First-principles data

(110)-oriented Ti8Si16O47Se surface in P1 / r2SCAN / surface energy: 0.73 J m-2
(001)-oriented Ti2GaGeC surface in Pnma / r2SCAN / surface energy: 1.57 J m-2